{"formula": "orthorhombic lithium cuprate", "sg": "Immm, #71", "case": "(010) face, 5.5-Å-thick slab", "xc": "DFT (PBEsol)", "vacuum work function [eV]": 3.3}
{"formula": "orthorhombic TaWMo₂", "sg": "Cmm2, #35", "case": "(010) face, 9.1-Å-thick slab", "xc": "DFT-LDA", "vacuum work function [eV]": 4.5}
{"formula": "monoclinic LuZrAu₄", "sg": "C2/m, #12", "case": "(100) face, 13.3-Å-thick slab", "xc": "r2SCAN meta-GGA", "vacuum work function [eV]": 4.9}
{"formula": "tetragonal LaNiSi", "sg": "I4₁md, #109", "case": "(110) face, 4.4-Å-thick slab", "xc": "DFT (PBE)", "vacuum work function [eV]": 3.0}